Simulation summary

At the transition-state theory on HSE06-D3(BJ)//r2SCAN+rVV10 level, the etch step *SbH + HBr(g) → Br (on 1 Ga) + *SbH-H (HBr splitting its H-Br bond; once the site has reacted with 1 HBr) on bare (110) surface of GaSb (1.58 nm² slab model) (remark: not checked against measurements; a barrierless path may exist) shows a log10(r/s⁻¹) for barrier crossing per vacant site from the gas at 1 Torr and 250 °C of 4.0, a log10(r/s⁻¹) for barrier crossing per vacant site from the gas at 1 Torr and 600 °C of 3.7, a log10 of the rate constant in s⁻¹ for reaction from the adsorbed state at 25 °C of 1.4, a log10 of the rate constant in s⁻¹ for reaction from the adsorbed state at 250 °C of 6.4 and a log10 of the rate constant in s⁻¹ for reaction from the adsorbed state at 600 °C of 9.1.
At the r2SCAN level, iridium interstitial in amorphous In2O3 (charge: -1, configurational average over supercells) (remark: a learned potential made the glass; charge or spin leaves the guest in some cells; an electronic state is unsure) shows a Bader charge on the iridium (Ir) atom at the migration transition state of 0.34 e, a M_tot (migration transition state) of 0.0 μ_B, a nearest-neighbour distance of Ir at the migration saddle point of 1.96 Å and an E_strain of the glass (transition state of migration) of 3.29 eV.
At the r2SCAN+rVV10 level, an orthorhombic (Pca2_1) Hf0.5Zr0.5O2(001) ferroelectric capacitor with W(110) electrodes at zero bias (8 cation planes thick, ordered alloy, bcc W strained to fit the film, abrupt single-domain model, polarization counted from cubic fluorite, with Ti in place of the metal of the electrode's first plane at its top interface, polarized toward the top interface, at the interface that the polarization points toward) (remark: not checked against measurements; the film reconstructed here) shows a distance between the film's outermost cation plane and the first electrode plane of 2.61 Å, an intralayer buckling of the electrode's 1st layer of 0.43 Å, a Q_Bader/A of the electrode's nearer half of 5.82 e/nm², an average net Bader charge of the outermost O in the film of -1.41 e and a furthest extent of the film's oxygen beyond its last cation layer towards the electrode of 1.50 Å.
According to r2SCAN ΔSCF on HSE06 geometries, an O atom (bonded to 2 Si at 1.64 to 1.65 Å with an angle of 141°; 2.0 Å from the defect's centre; at the Si/SiO2 interface at the channel's lower face) at a Si dangling bond (backed by two Si and one O) with added F (charge 0; 0.2 Å into the amorphous SiO2 from the Si/SiO2 interface at the channel's lower face) in a stack of La-doped HfO2/SiO2 bilayer on the Si(001) substrate (remark: atoms' shifts narrowly missed their lab check; one small model of the interface) has a ΔE_B(O 1s) relative to the same atom in the defect-free system of 0.16 eV.
According to DD-r2SCAN, a Mg substitutional on In complexed with an In-site vacancy in bixbyite In2O3 [Ia-3] (6-fold O-coordinated In site (mean distance 2.18 Å) and 6-fold O-coordinated In site (mean distance 2.19 Å), total magnetic moment 2 μB for q = 0 and 1 μB for q = -1) (remark: such values missed their lab check) has a vertical electron photoionization energy of the defect in charge state -1 of 2.89 eV.
At the RPBE ΔSCF on r2SCAN+rVV10 geometries level, a C atom (in CO; bonded to O, and to Ir of the surface) of reacted Cr(CO)6 (split into C4CrO4 (on Ir), CO2 (with O from the slab, with no bond to the surface) and CO (on Ir)) on Ir(111)-(2×2) with 0.25 ML of O in fcc sites (at a coverage of 0.98/nm²) (remark: its lab check passed, but had no case like this; other products may be lower) shows a binding energy of the C 1s photoemission line (zero at the Fermi level, calibrated using one measured line) of 285.94 eV.
According to transition-state theory on rev-vdW-DF2//r2SCAN+rVV10, the etch step (*Ge)GeCl3 → *GeCl + GeCl2(g) (GeCl2 leaving; once the site has reacted with 2 HCl) on dimerized Si0.5Ge0.5(100)-(2×1) with all dimer atoms singly capped by chlorine (the Ge whose bonds of 2.15 Å and 2.49 Å are severed, initially bonded to Cl (2.15, 2.15, 2.16 Å) and Ge (2.49 Å), simulation cell of 1.22 nm²) (remark: r2SCAN+rVV10 missed its lab check on barriers; includes the strain of a crowded layer; one random arrangement of the alloy) has a decadic logarithm of the rate coefficient in s⁻¹ for passage over the barrier at 25 °C of 1.5, a decadic logarithm of the rate coefficient in s⁻¹ for passage over the barrier at 250 °C of 6.6 and a decadic logarithm of the rate coefficient in s⁻¹ for passage over the barrier at 600 °C of 9.3.
At the r2SCAN ΔSCF level, a hydroxyl's O at interstitial H (charge -1; with two electrons trapped on metals) in amorphous In-Zn-O with In:Zn = 1:2 (remark: a learned potential made the glass; most sites may ionize in a larger cell; most sites include a lasting rearrangement of the glass; most sites are probably less stable than at charge +1) shows a site-to-site variation (1σ) in the O 1s core-level shift across 29 sites of 0.44 eV.
At the HSE06 on r2SCAN geometries level, ZnTe:I (F-43m, N_I = 5.6×10²⁰ cm⁻³, 3.12% of Te sites) (ordered doping with neutral centers, lattice parameters constrained to undoped r2SCAN+rVV10 values, excluding spin-orbit coupling) (remark: this method missed its lab check) shows a computed host band gap change from the same number of free electrons alone (jellium countercharge, no dopant atoms) of -0.017 eV.
At the RPBE//rev-vdW-DF2 level, Ru(dmpd)2 adsorbed on Ru(10-15) precovered with 11.8 H per nm² (1.69 nm² cell, dmpd: 2,4-dimethylpentadienyl) (remark: the same calculation in rev-vdW-DF2 missed its lab check on clean surfaces; an adsorbed state may be short-lived; it binds differently on the clean surface) shows an E_ads − E_ads(clean surface), positive if weaker of 2.56 eV.
At the HISS level, F on O's site in amorphous Ga-Zn oxide (Ga:Zn = 5:1) (at an O site originally bonded to Ga at 1.81 Å, Ga at 1.87 Å, Ga at 1.96 Å) (remark: a learned potential made the glass; not checked against measurements; one site in one model) shows a Fermi level, counted upwards from the conduction band minimum, at which the ion takes two electrons and parts into a neutral O vacancy and a distant ion (charge +1) of -0.45 eV.
At the DD-PBE0 on HSE06 geometries level, a Ti substitutional on Hf complexed with an Y substitutional on Zr in ordered Hf0.5Zr0.5O2 [Pc] (polar orthorhombic phase, Hf and Zr in alternate (001) planes, charge 0, spin 1/2, about C1 symmetry, nucleus: O with 2 Hf at 2.02 to 2.19 Å and 1 Zr at 2.16 Å, 4.96 Å from the atom with the most spin) (remark: a lower, rearranged state exists) shows a ¹⁷O isotropic hyperfine coupling constant of -4.04 MHz, an electron–nuclear dipolar coupling constant T for ¹⁷O (A∥ = A_iso + 2T) of -4.22 MHz, an oxygen-17 quadrupole coupling constant (QCC) of 1.72 MHz and a spin density integrated over the atom's Voronoi cell of 0.023 electrons.
According to HSE06-D3(BJ)//r2SCAN+rVV10, the reaction O-H* + GaCl3 → O-GaCl2* + HCl (first ligand exchange) on amorphous InGaZnO4 with a surface OH density of 6.9 nm⁻² (lateral cell size 1.16 nm²) (remark: one patch of a glass that a learned potential made) has a computed thin-slab E_g including surface states prior to reaction of 3.01 eV, an ε_HOMO of the starting slab relative to the vacuum level of -6.69 eV, a lowest unoccupied eigenvalue of the slab prior to the step (E_vac = 0) of -3.68 eV, a computed thin-slab band gap with surface states for the product surface after any gaseous product has desorbed of 2.96 eV, a slab HOMO energy vs. vacuum after reaction (any gas-phase product removed) of -7.60 eV and a slab ε_LUMO referenced to the vacuum level (after the step, any evolved gas removed) of -4.64 eV.
According to HSE06, Hf on Si's site next to S on O's site in α-quartz SiO2 [P3221] (charge +3, spin 1/2, about C1 symmetry, nucleus: O with 2 Si at 1.59 to 1.64 Å, 3.89 Å from the atom with the most spin) has a ¹⁷O HFC principal value A_ii (lowest in magnitude) of -2.40 MHz, an oxygen-17 hyperfine interaction tensor eigenvalue with the middle absolute value of -2.50 MHz, a ¹⁷O principal hyperfine coupling constant (largest in magnitude) of -4.58 MHz and a core-polarization contribution to the ¹⁷O isotropic hyperfine coupling constant of 0.38 MHz.
According to PBEsol, Nb adatom at a close-packed Mo(110) step (remark: the same calculation in r2SCAN+rVV10 missed its lab check on barriers) has a hopping activation energy on the upper side of the step, on the terrace of 0.489 eV, an E_a for hopping along the step foot of 0.570 eV, an interlayer hopping barrier E_a, upper step edge → lower terrace of 1.545 eV, a step-edge (Ehrlich–Schwoebel) barrier for interlayer hopping, descent saddle minus terrace saddle of 1.445 eV, a step-descent barrier by exchange, from the upper step edge of 0.646 eV and a step-edge (Ehrlich–Schwoebel) barrier for interlayer exchange, descent saddle minus terrace saddle of 0.546 eV.
At the r2SCAN ΔSCF on HSE06 geometries level, an O atom (bonded to 1 S at 1.51 Å and 2 Hf at 2.27 to 2.35 Å; bonded to the added S; 1.5 Å into the amorphous HfO2 from the interface) at an O vacancy with added S (charge +6; 2.2 Å into the amorphous HfO2 from the interface) in a stack of amorphous HfO2 on amorphous In2O3 (remark: atoms' shifts narrowly missed their lab check; one small model of the interface; includes a wider rearrangement of the stack; includes this model's interface dipole) shows an E_B − ⟨E_B⟩ for O 1s (average taken inside the amorphous In2O3 without the defect) of 3.43 eV.